Simulation summary

silicon (001)-2x1 passivated with chlorine except at the sites involved, reaction B(CH3)3(g) → B(CH3)2* + CH3* (dissociative adsorption) at the two atoms of one dimer (bare Si and bare Si), 2.36 nm² surface cell
functional: transition-state theory on HSE06-D3(BJ)//r2SCAN+rVV10 with a ωB97M-V cluster correction
remark: r2SCAN+rVV10 missed its lab check on barriers
log10 of the rate constant of crossing the barrier in s⁻¹ (from the adsorbed state, 800 °C): 10.0
log10 of the rate constant of crossing the barrier in s⁻¹ (from the adsorbed state, 1000 °C): 10.1

otherwise clean Si(001)-2×1, reaction F* + H* → HF(g) (recombinative desorption) at neighbouring atoms of two dimers in one row (Si-F and Ge-H), 2.36 nm² surface cell
functional: transition-state theory on HSE06-D3(BJ)//r2SCAN+rVV10
remark: r2SCAN+rVV10 missed its lab check on barriers; the reference surface relaxed to a lower form
log10 of the rate constant of crossing the barrier in s⁻¹ (400 °C): -5.1
log10 of the rate constant of crossing the barrier in s⁻¹ (600 °C): -0.9
log10 of the rate constant of crossing the barrier in s⁻¹ (800 °C): 1.8
log10 of the rate constant of crossing the barrier in s⁻¹ (1000 °C): 3.6

OH-covered a-SiO2 with 4.1 OH nm⁻², reaction O-H* + O-Sb(OEt)2* → (O)2Sb(OEt)* + EtOH (later ligand exchange; following O-H* + Sb(OEt)3 → O-Sb(OEt)2* + EtOH; the grafted Sb is bonded to one O of the surface), surface cell area 1.45 nm²
functional: transition-state theory on rev-vdW-DF2//r2SCAN+rVV10
remark: r2SCAN+rVV10 missed its lab check on barriers; one patch of a glass that a learned potential made; the products lie above the transition state
log10 of the rate constant of crossing the barrier in s⁻¹ (100 °C): 5.3
log10 of the rate constant of crossing the barrier in s⁻¹ (200 °C): 6.9
log10 of the rate constant of crossing the barrier in s⁻¹ (300 °C): 7.9
log10 of the rate constant of crossing the barrier in s⁻¹ (400 °C): 8.6